Simulation summary

At the DFT-r2SCAN level, a Ga dangling bond (backed by two As and one O) with Si in place of the Ga near the interface of Al2O3 on Ga-terminated GaAs(001) (in GaAs, 0.5 Å from the lower cation-terminated GaAs(001)/Al2O3 interface (no. 2)) (remark: one site in one model; the same calculation in HSE06 missed its lab check) shows an ε(+1/0) − E_VBM, GaAs of 0.11 eV.